Computed values

Calculations on CH4N3Rb in Pnma with r2SCAN+rVV10 yield an average electron effective mass of 1.40 m_0.